- Rb2H2Te (space group C2/c): r²SCAN calculated energy gap 3.53 eV
- cubic BaZrO3 (space group Pm-3m), +4.5% shear strain between [110] and [001]: DFT-LDA elastic strain energy 7.921 meV/atom, tangential stress 3.934 GPa
- Y2ScInN4 (space group Cmmm), at 4 gigapascals: r²SCAN (remark: without LO-TO splitting) top zone-centre optical mode 647 cm^-1
- ilmenite-type nickel titanate, -1% uniaxial deformation along [0001]: B3LYP (remark: not the ground state) largest local spin magnetic moment μ_spin 1.710 μB, elastic strain energy 0.769 meV/atom, uniaxial stress σ (positive in tension) -2.359 GPa; vs experimental value: unstrained NiTiO3 (ilmenite, R-3): ordered moment 2.25 μB (for Ni)
- Cu3Si2 (space group R-3m), strained +3.38% in shear between [0001] and [1-100]: GGA-PBEsol softest optical mode frequency at q = 0 (negative if unstable) 79.92 cm^-1
- CuHg2AlSe3S (space group Cm): r²SCAN highest Γ-point phonon frequency of the simulation cell 392.3 cm^-1, alloy formation enthalpy from the I-42m parent compounds CuHg2AlS4 and CuHg2AlSe4 2.408 meV/atom
- Fr4ClBr3 (space group Pm-3m): DD-r2SCANH calculated direct band gap 6.953 eV
- BiSAt (space group P21/m), +3% uniaxial deformation along [100]: r2SCAN+D3(BJ) elastic strain energy 0.918 meV/atom, uniaxial stress σ (positive in tension) 0.271 GPa